PET-OMat-S (machine-learned potential) run on orthorhombic Nb2 Re1 S8 W1 (Amm2) (remark: doubtful: it includes the strain energy of another functional's geometry) finished: energy relative to the Pmm2 order with 0% unlike pairs = -57.56 meV/atom